Simulation summary

According to hybrid DFT (HSE06), Mg6SeSTe4 (Cm, no. 8) has a theoretical density of 3.512 g cm⁻³, an avg. NN distance r_NN of 2.601 Å, a unit-cell edge length a of 7.616 Å, a unit-cell parameter b of 13.25 Å, a c-axis length of 7.616 Å and a cell angle beta (conventional cell) of 109.3 °.
At the DFT (PBEsol) level, Bi2AlSe4 (Pbam, no. 55) shows a theoretical density of 7.176 g cm⁻³, an avg. NN distance r_NN of 2.648 Å, a unit-cell edge length a of 7.417 Å, a unit-cell parameter b of 12.60 Å, a c-axis length of 3.769 Å and an average distance between Al and its 6 nearest neighbours of 2.577 Å.
At the DFT (r2SCAN) level, VNbO5 (P-1, no. 2) shows a theoretical density of 4.093 g cm⁻³, an avg. NN distance r_NN of 1.748 Å, a unit-cell edge length a of 5.440 Å, a unit-cell parameter b of 5.441 Å, a c-axis length of 6.424 Å and an average distance between Nb and its 6 nearest neighbours of 2.026 Å.
At the DFT (r2SCAN) level, Ni4PtPdCo8 (Pm, no. 6) shows a theoretical density of 10.38 g cm⁻³, an avg. NN distance r_NN of 2.470 Å, a unit-cell edge length a of 4.410 Å, a unit-cell parameter b of 2.544 Å, a c-axis length of 14.45 Å and a cell angle beta (conventional cell) of 95.83 °.
At the DFT (PBEsol) level, ordered ScTiCu4In0.5Ga1.5 (I4/mmm, no. 139) shows a theoretical density of 7.206 g cm⁻³, an avg. NN distance r_NN of 2.630 Å, a unit-cell edge length a of 6.296 Å, a c-axis length of 11.84 Å, an average distance between In and its 14 nearest neighbours of 2.883 Å and an average distance between Ga and its 14 nearest neighbours of 2.835 Å.
At the DFT (r2SCAN) level, SnGa3Pd2Sc6 (I4mm, no. 107) shows a theoretical density of 5.852 g cm⁻³, an avg. NN distance r_NN of 2.881 Å, a unit-cell edge length a of 4.623 Å, a c-axis length of 21.52 Å, an average distance between Ga and its 14 nearest neighbours of 3.134 Å and an average distance between Sn and its 14 nearest neighbours of 3.198 Å.
At the DFT (r2SCAN) level, SnCuInS3 (Ama2, no. 40) shows a theoretical density of 5.208 g cm⁻³, an avg. NN distance r_NN of 2.399 Å, a unit-cell edge length a of 10.41 Å, a unit-cell parameter b of 12.27 Å, a c-axis length of 3.925 Å and an average distance between In and its 6 nearest neighbours of 2.679 Å.
At the DFT (r2SCAN) level, PdNb5TiTa (Immm, no. 71) shows a theoretical density of 9.580 g cm⁻³, an avg. NN distance r_NN of 2.824 Å, an average distance between Ta and its 8 nearest neighbours of 2.824 Å and an average distance between Ti and its 8 nearest neighbours of 2.824 Å.
At the DFT (r2SCAN) level, Pd4Y3Sr (Cm, no. 8) shows a theoretical density of 6.917 g cm⁻³, an avg. NN distance r_NN of 2.907 Å, a unit-cell edge length a of 7.735 Å, a unit-cell parameter b of 8.974 Å, a c-axis length of 5.733 Å and a cell angle beta (conventional cell) of 109.8 °.
At the DFT (r2SCAN) level, Fe2Zr4As3 (Amm2, no. 38) shows a theoretical density of 7.468 g cm⁻³, an avg. NN distance r_NN of 2.617 Å, a unit-cell edge length a of 3.659 Å, a unit-cell parameter b of 12.14 Å, a c-axis length of 7.020 Å and an average distance between Zr and its 11 nearest neighbours of 2.950 Å.
According to DFT (PBEsol), ordered Hf1.5Ti0.5VSi2Ge (Pmm2, no. 25) has a theoretical density of 8.462 g cm⁻³, an avg. NN distance r_NN of 2.575 Å, a unit-cell edge length a of 3.704 Å, a unit-cell parameter b of 4.476 Å, a c-axis length of 11.16 Å and an average distance between Ti and its 12 nearest neighbours of 2.844 Å.
At the DFT (r2SCAN) level, BiInTlLaSe4 (P2/m, no. 10) shows a theoretical density of 6.565 g cm⁻³, an avg. NN distance r_NN of 3.064 Å, a unit-cell edge length a of 7.513 Å, a unit-cell parameter b of 4.332 Å, a c-axis length of 8.039 Å and a cell angle beta (conventional cell) of 108.1 °.
At the DFT (r2SCAN) level, WSeO6 (R-3) shows a theoretical density of 6.870 g cm⁻³, an avg. NN distance r_NN of 1.795 Å, an average distance between W and its 6 nearest neighbours of 1.907 Å and an average distance between Se and its 6 nearest neighbours of 1.779 Å.
According to DFT (r2SCAN), ordered Mo0.5W2.5Si (P-4m2, no. 115) has a theoretical density of 15.04 g cm⁻³, an avg. NN distance r_NN of 2.524 Å, a unit-cell edge length a of 4.920 Å, a c-axis length of 4.887 Å, an average distance between Mo and its 14 nearest neighbours of 2.853 Å and an average distance between W and its 14 nearest neighbours of 2.852 Å.
At the DFT (r2SCAN) level, In3Ga3NP4As (P1) shows a theoretical density of 4.958 g cm⁻³, an avg. NN distance r_NN of 2.251 Å, a unit-cell edge length a of 6.743 Å, a unit-cell parameter b of 6.783 Å, a c-axis length of 7.534 Å and an average distance from In to the nearest atom of 2.209 Å.
According to DFT (r2SCAN), CoGaZr4 (I422, no. 97) has a theoretical density of 7.120 g cm⁻³, an avg. NN distance r_NN of 2.747 Å, an average distance between Co and its 10 nearest neighbours of 2.775 Å and an average distance between Ga and its 10 nearest neighbours of 2.775 Å.